formula, space group, case, functional, remark, result
bare Cu2O(111), -, "O atom (bonded to C, and to Cu of the surface; accepting an H bond from O) of intact adsorbed acetylacetone (enol), coverage 0.81 per nm²", PBEsol ΔSCF on r²SCAN+rVV10 geometries, "its lab check passed, but had no case like this; another termination may be more stable; the surface is metastable, as it has a lower form; includes a rearrangement of the slab; less sure, as electrons probably drifted into a level that the hole pulls down", "O 1s BE (vs. E_vac of the adsorbate-free surface, one-point calibration to experiment) 537.57 eV; ΔE_B(O 1s) relative to the substrate line 1.57 eV"
SiO2 (amorphous) with 2.1 × 10¹⁴ OSiMe3/cm² and 2.1 × 10¹⁴ OH/cm², -, "etch step (*O)3Si(OH) + HCl(g) → (*O)3SiCl + H2O(g) (HCl replacing OH), four-coordinate Si site, Si-O = 1.60/1.61/1.62/1.65 Å in the initial state, 1.62 Å bond dissociates, 1.45 nm² periodic cell", HSE06-D3(BJ)//r²SCAN+rVV10 with a CCSD(T) cluster correction, not checked against measurements; one patch of a glass that a learned potential made; one site of one small amorphous model, adsorption energy ΔE_ads of the unreacted species (more negative = more strongly bound) -0.22 eV; E_rxn (non-interacting products minus non-interacting reactants) 0.38 eV; energy of reaction from infinitely separated reactants to surface-bound products prior to desorption 0.56 eV; desorption energy of the gas-phase product -0.18 eV
CH2CHCH2* → CH2CHCH* + H* step on the (101) face of Al/Cu-terminated θ-CuAl2, -, -, harmonic transition-state theory on rev-vdW-DF2, this method missed its lab check on barriers; the surface itself rearranges, log10 k_f(200 °C) in s⁻¹ 1.2; log10 k_f(300 °C) in s⁻¹ 3.2; log10 k_f(400 °C) in s⁻¹ 4.6
the reaction SiH3Cl* → SiH2Cl* + H* on Si-terminated TaSi2(10-12) precovered with 3.9 N(CH3)2 per nm², -, 1.53 nm² cell, RPBE//rev-vdW-DF2, "the surface itself rearranges; the layer rearranges into a higher form than its reference, and a lower one may exist; the saddle has no imaginary mode on a rigid slab", "E_a of the reverse step, with the products adsorbed apart as the reference 0.44 eV"
cleavage of the Si-N bond in Si(OH)3-NHSiH3 (a Si3N4 model cluster) by aqueous F⁻, -, "associative pathway, 2 additional explicit waters, etchant concentration 1 mol/L", LC-ωPBE-D3(BJ)/SMD//B3LYP-D4, "this method missed its lab check; in ωB97M-V/SMD it lies below a neighboring minimum, so is no barrier from that side", Gibbs free energy of TS3 (H transfer) relative to the separated reactants at 25 °C 53.2 kJ/mol; TS4 Gibbs energy ΔG referenced to the separate reactants at 25 °C (Si–N bond rupture) 43.4 kJ/mol
IrO2, P42/mnm, "interstitial I, most stable site, I next to 3 O and 1 Ir, host Ir displaced off the lattice sites", r²SCAN, -, Bader charge on I 1.92 e; Bader atomic volume of iodine 14.1 Å3
amorphous In-Ga oxide (In:Ga = 1:1), -, "O atom (bonded to 1 In and 2 Ga; 2.75 Å from the defect) at interstitial H (charge +1; as a hydroxyl; nearest metals Ga at 2.5 Å, In at 2.6 Å, Ga at 2.6 Å, Ga at 2.7 Å and In at 2.8 Å)", HSE06 on r²SCAN geometries, such values missed their lab check; a learned potential made the glass; includes a lasting rearrangement of the glass, ¹⁷O NMR quadrupolar coupling parameter C_Q 5.97 MHz
β-Si3N4, -, "S dopant on a N site, 1 × 10²⁰ cm⁻³ defects of charge -1 at the N(2c) site on the C_3 axis, excluding scattering by free carriers", PBEsol (partly with r²SCAN force constants) + T-matrix and Boltzmann transport, the same calculation in r2SCAN missed its lab check on dopants that give free carriers; the defect's scattering is probably a little low; this method makes the pure crystal's conductivity far too high, mean phonon-defect scattering rate at 2 THz (force-constant perturbation only) 0.77 ns⁻¹; mean phonon-defect scattering rate at 3 THz (force-constant perturbation only) 8.3 ns⁻¹; mean phonon-defect scattering rate at 4 THz (force-constant perturbation only) 10 ns⁻¹; mean phonon-defect scattering rate at 6 THz (force-constant perturbation only) 140 ns⁻¹; mean phonon-defect scattering rate at 8 THz (force-constant perturbation only) 140 ns⁻¹; mean phonon-defect scattering rate at 12 THz (force-constant perturbation only) 130 ns⁻¹
BaF2, Fm-3m, "cleavage on the (100) plane, CaF2-type lattice, cut with a step, lateral cell 4.38 by 8.76 Å", r²SCAN+rVV10 on r²SCAN geometries, not checked against measurements, "relaxed W_sep (two-surface total, lowest-energy r2SCAN geometry found) 1.613 J/m2"
bare Ir(111), -, "band of the antisymmetric deformation of CH3 bonded to N (mixed with the umbrella of CH3 bonded to N; the higher in wavenumber of 2 such; 16 modes per cell) at the reacting site after the step Hf(NMe2)4 → Hf(NMe2)3* + NMe2*, 1.0 nm² cell", rev-vdW-DF2, such values missed their lab check in r2SCAN+rVV10; the product may have lower forms, intensity-weighted ⟨ν̃_harm⟩ 1431 cm⁻¹
low-density amorphous structure of InGaZnO4 at 5.24 grams per cubic centimetre, -, "Ga atom (neighbours O at 1.80, 1.84, 1.85 and 1.91 Å; nearest metal In at 3.11 Å; 3.76 Å from the defect) at interstitial H (charge +1; as a hydroxyl; nearest metals Ga at 2.4 Å, Ga at 2.6 Å, In at 2.8 Å, In at 3.1 Å and Zn at 3.3 Å)", r²SCAN, "not checked against measurements; a learned potential made the glass; includes a lasting rearrangement of the glass; without the cell's charged background, about 0.2 eV higher per unit of positive charge; with the core hole its sign may differ", "initial-state Ga 1s core-level binding energy shift relative to the Ga average in the defect-free film 0.29 eV; Ga 1s binding energy shift in the initial-state approximation, relative to the same atom without the defect 0.53 eV"
monoclinic HfO2, P21/c, "vanadium dopant on a Hf site, charge -1, spin 1, about C1 symmetry, nucleus: V with 7 O at 2.02 to 2.30 Å, part of the defect and with the most spin", PBEsol on HSE06 geometries, not checked against measurements, quadrupole coupling constant e²qQ/h for ⁵¹V -4.76 MHz
clean (101) face of TiO2 in the anatase structure, -, "surface O atom (bonded to 2 Ti, and to B of the adsorbate; level with the adsorbate-free surface's top heavy atom) beside intact adsorbed BF3, coverage = 0.86/nm2", PBEsol ΔSCF on r²SCAN+rVV10 geometries, "its lab check passed, but had no case like this", "O 1s BE (vs. E_vac of the adsorbate-free surface, one-point calibration to experiment) 536.38 eV; ΔE_B(O 1s) relative to the substrate line 0.71 eV"
formation of CHOH* and O* from HCOOH* on the Ru(10-15) slab with Cp preadsorbed at a surface density of 1.8 nm⁻², -, supercell area of 1.69 nm², rev-vdW-DF2, this method missed its lab check on clean surfaces' barriers; any barrier to entering the layer is left out, transition-state energy referenced to the vapor-phase reactant -0.43 eV
atomic Cl adsorbed on Si-terminated tetragonal MoSi2(112) precovered with 2.4 (CH3)3CN per nm², -, supercell area of 1.65 nm², r²SCAN+rVV10//rev-vdW-DF2, the same calculation in rev-vdW-DF2 missed its lab check on clean surfaces, adsorption energy E_ads (negative = bound) -3.84 eV
wurtzite-structure GaN containing 4.17 at.% lithium and 4.17 at.% tantalum relative to total cations, -, "zero stress, one Ga44Li2Ta2N48 special quasirandom structure (SQS)", GGA-PBEsol, not checked against measurements, kt2 (electromechanical coupling) 1.9 %
SiC, F-43m, equitriaxial tensile stress state, r²SCAN, -, three times the bulk modulus (3B) 682 GPa
a-GeSe, -, "reaction Ge-Se + HCl → Ge-Cl + H-Se of one molecule with one Ge-Se bond, at one 2.48 Å bond picked for a low product, with the attacked Ge bonded to 2 Se and 2 Ge, and the leaving Se to 2 Ge at an angle of 86° to the bond, before the molecule comes", r²SCAN+rVV10, a learned potential made the glass, net Bader charge of the germanium atom under attack 0.43 e; partial charge (Bader) on the leaving Se -0.54 e
a free-standing (101) film of 6 cation layers cut from tetragonal (P42/nmc) Hf0.5Zr0.5O2, -, "indexed on a 3.6 × 3.6 × 5.2 Å cell, Hf and Zr in alternate planes, bare, doped with 1 Y for Hf and 1 interstitial H per 45 Å² cell, dopants in the outermost cation layer", one-shot HSE06 on r²SCAN+rVV10 orbitals and geometries, not checked against measurements, "incorporation energy of Y from bixbyite Y2O3 and H2O, with monoclinic HfO2 as by-product -1.832 eV per Y"
ordered Hf0.5Zr0.5O2, Pc, "Sb dopant on a Hf site, polar orthorhombic phase, Hf and Zr in alternate (001) planes, charge 0, spin 1/2, about C1 symmetry, nucleus: Sb with 6 O at 2.02 to 2.33 Å, part of the defect and with the most spin", PBEsol on HSE06 geometries, this charge is never the stable one; the isotropic part lacks core polarization; in a test radical the isotropic part was over 25% off the all-electron value, isotropic ¹²¹Sb hyperfine coupling constant 13945 MHz; anisotropic ¹²¹Sb hyperfine constant b (A∥ = a + 2b) 62.1 MHz
amorphous gallium-zinc oxide (1:1 Ga:Zn), -, "O atom (bonded to 2 Ga and 1 Zn; 3.17 Å from the defect) at an O vacancy holding one H (charge -1; as H on metal; the missing O was bonded to 2 Ga and 1 Zn; nearest metals Ga at 1.7 Å, Ga at 2.0 Å, Zn at 2.2 Å, Ga at 3.6 Å and Ga at 3.6 Å)", r²SCAN, "not checked against measurements; a learned potential made the glass; metals trap two of the electrons; without the cell's charged background, about 0.2 eV higher per unit of positive charge; with the core hole its sign may differ", "initial-state O 1s core-level binding energy shift relative to the O average in the defect-free film -0.45 eV; O 1s binding energy shift in the initial-state approximation, relative to the same atom without the defect -0.31 eV"
amorphous In-Ga oxide (In:Ga = 3:1), -, "O atom (bonded to 2 In and 1 Ga at 1.85 to 2.33 Å), defect-free, quenched sample 7", r²SCAN with semicore states, such values missed their lab check; a learned potential made the glass, ¹⁷O NMR quadrupolar coupling parameter C_Q 5.37 MHz
transformation of HCl plus Ti(OH)3(NHTiF3) into TiF3Cl plus Ti(OH)3(NH2) under aqueous conditions, -, "1 M in pure H2O, no dissociation, no explicit solvent waters", DLPNO-CCSD(T)/CBS//B3LYP-D4 plus ωB97M-V/SMD solvation, checked against only a few measurements, reaction free energy at 25 °C -105.4 kJ/mol
antipolar o-ZrO2 (Pbca) with Ti substituted at 12.5% of the cation sites, -, "polar-phase (111) in-plane lattice, ε_∥ = 0%, this phase in its lowest-energy epitaxial orientation, single quasirandom Zr28Ti4O64 supercell", GGA-PBEsol, not checked against measurements, energy relative to the polar o-phase (Pca2_1) film -4.6 meV per formula unit